Simulation summary

## trigonal La-Sc-Au-Ga compound LaScAu₂Ga₂ (P3̄m1)
r2SCAN results
electric field gradient V_zz at Au: 22.3 ×10²¹ V/m²
asymmetry parameter η of the Au EFG tensor: 0.00
modulus of the gold nuclear quadrupole coupling e²Qq/h: 295 MHz
maximum gold nuclear quadrupole resonance (NQR) frequency: 148 MHz

## Cu3Au2 (C2/m)
r2SCAN results
electric field gradient V_zz at Au: -3.28 ×10²¹ V/m²
asymmetry parameter η of the Au EFG tensor: 0.37
modulus of the gold nuclear quadrupole coupling e²Qq/h: 43.4 MHz
maximum gold nuclear quadrupole resonance (NQR) frequency: 22.2 MHz

## tetragonal barium calcium gold silicide BaCaAu₅Si₂ (P4/mmm)
r2SCAN results
electric field gradient V_zz at Si: -0.09 ×10²¹ V/m²

## monoclinic barium gold nitride BaAuN (C2/m)
r²SCAN+rVV10 results
electric field gradient V_zz at Au: 18.6 ×10²¹ V/m²
asymmetry parameter η of the Au EFG tensor: 0.22

## rhombohedral Sc-Ni-Pt-Cu compound Sc₄Ni₂PtCu (R3̄m)
r2SCAN results
electric field gradient V_zz at Pt: -2.17 ×10²¹ V/m²
asymmetry parameter η of the Pt EFG tensor: 0.00

## monoclinic cesium mercury bismuth hydride Cs₂HgBiH (P2₁/m)
r²SCAN+rVV10 results
electric field gradient V_zz at Hg: 64.4 ×10²¹ V/m²
asymmetry parameter η of the Hg EFG tensor: 0.17
modulus of the mercury nuclear quadrupole coupling e²Qq/h: 603 MHz
maximum mercury nuclear quadrupole resonance (NQR) frequency: 303 MHz

## tetragonal Cr-Ni-Pt compound CrNiPt₂ (P4/mmm)
r2SCAN results
electric field gradient V_zz at Pt: 5.41 ×10²¹ V/m²
asymmetry parameter η of the Pt EFG tensor: 0.54

## trigonal Ba-Rh-Pt-Ag compound Ba₆RhPtAg (P3̄1c)
r2SCAN results
electric field gradient V_zz at Pt: -4.01 ×10²¹ V/m²
asymmetry parameter η of the Pt EFG tensor: 0.00

## tetragonal mercury indium fluoride HgIn₂F₂ (I4/mmm)
r2SCAN results
electric field gradient V_zz at Hg: 4.73 ×10²¹ V/m²
asymmetry parameter η of the Hg EFG tensor: 0.00
modulus of the mercury nuclear quadrupole coupling e²Qq/h: 44.2 MHz
maximum mercury nuclear quadrupole resonance (NQR) frequency: 22.1 MHz

## monoclinic terbium osmium chloride Tb₄OsCl₄ (C2/c)
r²SCAN+rVV10 results
electric field gradient V_zz at Os: 16.4 ×10²¹ V/m²
asymmetry parameter η of the Os EFG tensor: 0.10
modulus of the osmium nuclear quadrupole coupling e²Qq/h: 341 MHz
maximum osmium nuclear quadrupole resonance (NQR) frequency: 171 MHz

## monoclinic iridium bismuth arsenide IrBiAs (P2₁/c)
r2SCAN results
electric field gradient V_zz at Ir: 9.97 ×10²¹ V/m²
asymmetry parameter η of the Ir EFG tensor: 0.65
modulus of the iridium nuclear quadrupole coupling e²Qq/h: 197 MHz
maximum iridium nuclear quadrupole resonance (NQR) frequency: 105 MHz

## YPt2B2 (C2/c)
r2SCAN results
electric field gradient V_zz at Pt: -24.9 ×10²¹ V/m²
asymmetry parameter η of the Pt EFG tensor: 0.85

## tetragonal Sr-Ru-Ir-Ga compound SrRuIrGa₂ (I4̄m2)
r2SCAN results
electric field gradient V_zz at Ir: 19.7 ×10²¹ V/m²
asymmetry parameter η of the Ir EFG tensor: 0.00
modulus of the iridium nuclear quadrupole coupling e²Qq/h: 389 MHz
maximum iridium nuclear quadrupole resonance (NQR) frequency: 195 MHz

## tetragonal Zr-Mn-Pt compound Zr₂MnPt (P4/mmm)
r2SCAN results
electric field gradient V_zz at Pt: -18.1 ×10²¹ V/m²
asymmetry parameter η of the Pt EFG tensor: 0.00

## orthorhombic Zr-Ti-Ir compound ZrTiIr (Pnma)
r2SCAN results
electric field gradient V_zz at Ir: 21.2 ×10²¹ V/m²
asymmetry parameter η of the Ir EFG tensor: 0.09
modulus of the iridium nuclear quadrupole coupling e²Qq/h: 419 MHz
maximum iridium nuclear quadrupole resonance (NQR) frequency: 210 MHz

## tetragonal Pt-Cu-Al compound PtCuAl₄ (P4/mmm)
r2SCAN results
electric field gradient V_zz at Pt: -4.03 ×10²¹ V/m²
asymmetry parameter η of the Pt EFG tensor: 0.00

## orthorhombic Y-Pt-In compound YPtIn₂ (Cmcm)
r2SCAN results
electric field gradient V_zz at Pt: 10.9 ×10²¹ V/m²
asymmetry parameter η of the Pt EFG tensor: 0.03

## hexagonal Pd-Au-In compound Pd₃Au₂In₃ (P6₃/mcm)
r2SCAN results
electric field gradient V_zz at Au: -14.4 ×10²¹ V/m²
asymmetry parameter η of the Au EFG tensor: 0.00

## CaTiPt2Ga2 (P-3m1)
r2SCAN results
electric field gradient V_zz at Pt: 31.3 ×10²¹ V/m²
asymmetry parameter η of the Pt EFG tensor: 0.00

## monoclinic Ac₂AuP₂O (C2/m)
r2SCAN results
electric field gradient V_zz at Au: 55.3 ×10²¹ V/m²
asymmetry parameter η of the Au EFG tensor: 0.45
modulus of the gold nuclear quadrupole coupling e²Qq/h: 732 MHz
maximum gold nuclear quadrupole resonance (NQR) frequency: 378 MHz
asymmetry parameter η of the O EFG tensor: 0.04

## orthorhombic Co-Ir compound Co₃Ir (Pmmn)
r2SCAN results
electric field gradient V_zz at Ir: 0.74 ×10²¹ V/m²
asymmetry parameter η of the Ir EFG tensor: 0.90
modulus of the iridium nuclear quadrupole coupling e²Qq/h: 14.5 MHz
maximum iridium nuclear quadrupole resonance (NQR) frequency: 8.19 MHz

## tetragonal Ti₂IrPdCu₂Ga₂ (P4̄m2)
r2SCAN results
electric field gradient V_zz at Ir: 1.10 ×10²¹ V/m²
asymmetry parameter η of the Ir EFG tensor: 0.00

## monoclinic Sr-Pt-Ag compound Sr₄PtAg (C2/c)
r2SCAN results
electric field gradient V_zz at Pt: 7.18 ×10²¹ V/m²
asymmetry parameter η of the Pt EFG tensor: 0.26

## monoclinic silver gold sulfide AgAuS₃ (P2₁/c)
r2SCAN results
electric field gradient V_zz at Au: -49.2 ×10²¹ V/m²
asymmetry parameter η of the Au EFG tensor: 0.17
modulus of the gold nuclear quadrupole coupling e²Qq/h: 650 MHz
maximum gold nuclear quadrupole resonance (NQR) frequency: 327 MHz